r²SCAN gives AlGaSr2 [P2_1/m] a DOS at E_F of 0.78 per eV per atom. r²SCAN predicts that Pd2SrS4 [P2_1/m] has a mean Bader charge on strontium atoms of 1.58 e, a mean Bader charge on palladium atoms of 0.34 e and a mean Bader charge on sulfur atoms of -0.57 e. r²SCAN predicts that Cs3B12H12Br [R-3m] has a Cs 5p orbital occupancy per atom of 6.0, a band center ε_5p − E_VBM of occupied Cs states of -6.57 eV, a B 2p orbital occupancy per atom of 2.4, a H 1s orbital occupancy per atom of 1.0, a band center ε_1s − E_VBM of occupied H states of -2.95 eV and a Br 4p orbital occupancy per atom of 5.8. r2SCAN+rVV10 gives C15H11ClO2 [P-1] an average atomic basin volume of carbon from Bader analysis of 9.9 Å^3, an average atomic basin volume of hydrogen from Bader analysis of 6.0 Å^3, an average atomic basin volume of oxygen from Bader analysis of 15.8 Å^3 and an average atomic basin volume of chlorine from Bader analysis of 28.7 Å^3.